Computed values

titanium tungsten oxide Ti6WO12 (R-3); GGA-PBEsol (remark: doubtful: two programs disagree under PBEsol); largest local magnetic moment (spin contribution): 0.974 μ_B
TaIr (P4/mmm); GGA-PBEsol; lowest zone-centre optic mode frequency (negative when imaginary): 126.1 1/cm